First-principles data

formula	theory	remark	Cr···Cl separation in the product after cleavage of this bond [Å]	product Mayer bond order for the broken chromium–chlorine bond	r(Cr–Si) for the bond formed in the product [Å]	MBO(Cr–Si) for the new bond in the product	r(Si–Cl) for the bond formed in the product [Å]	MBO(Si–Cl) for the new bond in the product
vapor-phase SiCl2 insertion into a bond of CrO2Cl2 producing CrO2(SiCl3)Cl	ωB97X-D3(BJ)	a species has a lower, rearranged form	3.54	0.04	2.37	0.80	2.02	1.25